Simulation summary

Calculations on diffusion of interstitial beryllium in o-HfO2 [Pca21] (path: the lowest for long-range travel along one line, charge +2) with DFT (r2SCAN) (remark: not checked against measurements) yield an Em(ΔV/V0 = -1.5%, hydrostatic strain) of 0.866 eV, an Em(ΔV/V0 = +1.5%, hydrostatic strain) of 0.879 eV, an activation energy for migration under -2% biaxial strain in the (001) plane of 0.832 eV, an activation energy for migration under +2% biaxial strain in the (001) plane of 0.884 eV, a migration barrier Em, uniaxially stressed along [100] to -1% strain of 0.855 eV and a migration barrier Em, uniaxially stressed along [100] to +1% strain of 0.888 eV. With LAK on r2SCAN geometries, we obtain for a Zn atom (neighbours O at 1.87, 1.91, 2.07 and 2.23 Å; H at 1.96 Å; nearest metal Zn at 2.88 Å; 1.96 Å from the defect) at an O vacancy holding two H (charge +1; as two H on metals; the missing O was bonded to 2 In, 1 Ga and 1 Zn; nearest metals In at 2.1 Å, In at 2.1 Å, Ga at 2.3 Å, Zn at 2.8 Å and Ga at 3.3 Å) in amorphous In-Ga-Zn oxide (In:Ga:Zn = 3:1:2) (remark: a learned potential made the glass; this form is never the stable one in HSE06) a s contribution to the local spin moment in the PAW sphere of -0.010 electrons, a p component of the local spin magnetization in the PAW sphere of -0.005 electrons and a d-orbital spin population in the atom's PAW sphere of 0.057 electrons. With rev-vdW-DF2, we obtain for the reaction MoO(C2H5)Cl2* + H* → MoOCl2* + C2H6* on Mo(110) (remark: the saddle is only one stage's, and another may be higher; DFT didn't follow the whole path) a breaking Mo-C bond distance at the TS of 2.55 Å, a forming C-H bond distance at the TS of 1.45 Å, a ν‡ (magnitude of the imaginary frequency, fixed slab) of 953 cm⁻¹, a net atomic Bader charges summed over the adsorbate in the transition state of -1.95 e and a ZPE correction to the forward barrier of -0.01 eV. Calculations on tungsten at the indium position paired with an interstitial fluorine atom in monoclinic GaInO4Zn [P2/m] (cation-ordered structure, lowest-energy configuration for each charge state) with hybrid DFT (HSE06) (remark: the supercell may bias an open shell's anisotropy; not checked against measurements) yield a defect level E(+2/+1) − Ev, hydrostatic strain with ΔV/V₀ = -1.5% of 2.295 eV, a defect level E(+2/+1) − Ev, hydrostatic strain with ΔV/V₀ = +1.5% of 2.432 eV, an ε(+2/+1) − E_VBM at -2% biaxial (001) strain of 2.532 eV, an ε(+2/+1) − E_VBM at +2% biaxial (001) strain of 2.256 eV, a (+2/+1) charge transition level above the VBM at -1% strain under uniaxial stress along [100] of 2.430 eV and a (+2/+1) charge transition level above the VBM at +1% strain under uniaxial stress along [100] of 2.304 eV. With PBE0-D3(BJ)//ωB97X-D3(BJ), we obtain for gaseous YCl2(NCO) (name: dichloro(isocyanato)yttrium) (remark: not checked against measurements) an IP_vert of 10.56 eV, an IP_ad of 10.14 eV, an EA_v of 1.48 eV, an adiabatic electron affinity (AEA) of 1.58 eV and a vertical photodetachment energy of the anion of 1.81 eV. Calculations on the gas-phase reaction SiFI3 → SiFI2 + I with a collision-limit estimate on r2SCAN-D4//PBE0-D3(BJ) with Lindemann falloff (remark: not checked against measurements) yield a log10 of the upper-bound first-order rate constant (s⁻¹) at 300 °C under 100 Pa of N2 of -9.6. With optB88-vdW//rev-vdW-DF2, we obtain for HiPr-amd adsorbed on Si-terminated NiSi2(111) (HiPr-amd: N,N'-diisopropylacetamidine) (remark: the same calculation in rev-vdW-DF2 missed its lab check on binding energies) a Gibbs adsorption energy within the harmonic approximation at 200 °C and 10 Pa of 0.00 eV, a Gibbs adsorption energy within the harmonic approximation at 300 °C and 10 Pa of 0.31 eV and a Gibbs adsorption energy within the harmonic approximation at 400 °C and 10 Pa of 0.61 eV. Calculations on a shorted capacitor of polar (Pca21) ZrO2 (001) between Ti-ended TiN(111) electrodes (8 cation planes thick, rock-salt TiN strained to fit the film, abrupt single-domain model, polarization counted from cubic fluorite) with RPBE on r2SCAN+rVV10 geometries (remark: not checked against measurements; a band edge is near the Fermi level in r2SCAN+rVV10, so carriers may spill into the film) yield an out-of-plane internal field E_int in the film (positive if parallel to the polarization) of -3.0 MV/cm.